First-principles data

crystal  space group  method  remark  result
Ag5Al2F12  C2/m  r²SCAN  -  maximum phonon frequency 750 cm^-1; frequency of the uppermost LO branch as q → 0 750 cm^-1; mean phonon frequency 254 cm^-1; Debye temperature θD from the average phonon frequency 487 K; largest gap in the vibrational density of states (VDOS) 65 cm^-1; ZPVE 47.2 meV per atom
BaB12H12  P31c  r²SCAN  without LO-TO splitting  maximum zone-center phonon frequency (no LO-TO splitting) 2594 cm^-1